DFT results

1. crystalline MoNi/amorphous HfO₂, with 4.5 interfacial O atoms per nm²: DFT-r2SCAN (remark: a learned potential made the glass) vacuum WF of the gate electrode with the dielectric removed 5.203 eV, rigid work of separation 2.833 J/m^2
2. crystalline Lu₃Hf/amorphous Al₂O₃, with 2 interfacial O atoms per nm²: DFT-r2SCAN (remark: a learned potential made the glass) vacuum WF of the gate electrode with the dielectric removed 3.321 eV, rigid work of separation 4.179 J/m^2
3. Ba₃Sr/amorphous ZrO₂: DFT-r2SCAN (remark: a learned potential made the glass) vacuum WF of the gate electrode with the dielectric removed 2.402 eV
4. AlSb/amorphous ZrO₂: DFT-r2SCAN (remark: a learned potential made the glass) vacuum WF of the gate electrode with the dielectric removed 4.225 eV, rigid work of separation 1.527 J/m^2
5. crystalline Nb3YC4 on amorphous HfSiO4 with 7 O/nm² between them: DFT-r2SCAN (remark: a learned potential made the glass) vacuum WF of the gate electrode with the dielectric removed 4.247 eV
6. crystalline Rh on amorphous HfO2 with 7 O/nm² between them: DFT-r2SCAN (remark: a learned potential made the glass) vacuum WF of the gate electrode with the dielectric removed 6.235 eV, rigid work of separation 1.347 J/m^2
7. largely disordered BeMo/amorphous HfO₂, with 4.5 interfacial O atoms per nm²: DFT-r2SCAN (remark: a learned potential made the glass) vacuum WF of the gate electrode with the dielectric removed 4.564 eV